r²SCAN+U+rVV10 run on V6O5F19 in Cm finished: second-order elastic constant C46 = 0.6 GPa
r²SCAN run on LiRuO2 in Pnnm finished: worst-axis ρ0λ = 25.1 ×10⁻¹⁶ Ω m², transport spin polarization Pt = 3 %